Computed values

Q: What does r2SCAN give for Fe$_{5}$Al$_{4}$ intermetallic (space group I4/mmm, #139)?
A: The volume per atom is 12.9 A^3/atom.

Task: estimate the r2SCAN result for the Li$_{2}$SnO$_{6}$H$_{6}$(21-31) surface (space group P-31m, #162) (remark: perhaps lowered by a distortion).
Answer: surface energy σ 0.17 J/m²